Computed values

According to HSE, Mg2ZnF6 (P321, no. 150) has a theoretical minimum direct band gap of 8.08 eV.

According to HSE, CdHfF6 (R-3, no. 148) has a theoretical minimum direct band gap of 8.37 eV.

At the HSE level, ScF3 (P6/mmm, no. 191) shows a theoretical minimum direct band gap of 9.16 eV.

According to HSE, KSiH3 (R3m, no. 160) has a theoretical minimum direct band gap of 3.87 eV.

According to r²SCAN, NdTaO4 (P21, no. 4) (spin-paired calculation) (remark: 4f levels left out) has a theoretical minimum direct band gap of 3.99 eV.

At the r²SCAN level, Sr3O(O2)2 (C2/m) shows a theoretical minimum direct band gap of 3.73 eV.

At the HSE level, RbSbS2 (C2/c, no. 15) shows a theoretical minimum direct band gap of 2.57 eV.

At the HSE level, α-GeTe (R3m, no. 160) shows a theoretical minimum direct band gap of 0.95 eV.

At the HSE level, wurtzite MgTe (P63mc) shows a theoretical minimum direct band gap of 3.37 eV and a bandgap calculated with spin–orbit coupling (SOC) of 3.09 eV. In experiments on it, the band gap is 3.49 eV (β, wurtzite, direct).

At the HSE level, BiAlO3 (Cmcm, no. 63) shows a theoretical minimum direct band gap of 3.98 eV, a mass per unit volume of 7.42 g/cc and an energy relative to competing phases of 326 meV per atom. Measurements on BiAlO3 (perovskite, R3c) find a density of 8.201 g/cm³ (from unit-cell volume).

At the HSE level, Tl3In5Se8 (P422) shows a theoretical minimum direct band gap of 0.85 eV.

According to HSE, Sn(TeO3)2 (P21, no. 4) has a theoretical minimum direct band gap of 4.77 eV.

According to HSE, SrC2-II (C2/c) has a theoretical minimum direct band gap of 3.83 eV.

At the HSE level, Cs2Se (Pnma) shows a theoretical minimum direct band gap of 2.76 eV.

At the HSE level, HgSeO2F (P-1, no. 2) shows a theoretical minimum direct band gap of 4.43 eV.

According to r²SCAN, MgSnO3 (R3m) has a theoretical minimum direct band gap of 2.05 eV.

At the HSE level, PbPdF6 (R-3m, no. 166) shows a theoretical minimum direct band gap of 3.56 eV.

According to HSE, ZnGaAsTe (Cc, no. 9) has a theoretical minimum direct band gap of 1.64 eV.

At the HSE level, Cd3Se2Br2 (Pmc21) shows a theoretical minimum direct band gap of 2.17 eV.

At the HSE level, KGeCl3 (P21/m, no. 11) shows a theoretical minimum direct band gap of 4.51 eV.

At the HSE level, Mg7H12F2 (Cm) shows a theoretical minimum direct band gap of 5.90 eV, a mass per unit volume of 1.13 g/cc and an energy relative to competing phases of 49 meV per atom.

At the HSE level, CsAlO2 (Fd-3m) shows a theoretical minimum direct band gap of 6.15 eV.

According to HSE, SiB2O5 (R32, no. 155) has a theoretical minimum direct band gap of 7.78 eV.

At the HSE level, ABW-type RbAlSiO4 shows a theoretical minimum direct band gap of 6.25 eV.

According to HSE, BiGeAsO6 (P312, no. 149) has a theoretical minimum direct band gap of 4.26 eV.

According to HSE, wolframite InTaO4 has a theoretical minimum direct band gap of 5.50 eV.

According to HSE, I-Cu2WSe4 has a theoretical minimum direct band gap of 2.21 eV.

According to HSE, LaB2N3 (Cmc21, no. 36) has a theoretical minimum direct band gap of 2.94 eV.

According to HSE, barium monoferrite (BaFe2S4) has a theoretical minimum direct band gap of 2.60 eV.

At the HSE level, Mo2TeS3 (P3m1, no. 156) shows a theoretical minimum direct band gap of 1.13 eV.

According to HSE, AlPO4 (I-4) has a theoretical minimum direct band gap of 7.54 eV, a mass per unit volume of 2.13 g/cc and an energy relative to competing phases of -104 meV per atom. Experiment gives AlPO4 (rhombohedral) a density of 2.56 g/cm³ (298 K).

At the HSE level, NaLi4InO4 (P2/m, no. 10) shows a theoretical minimum direct band gap of 4.83 eV.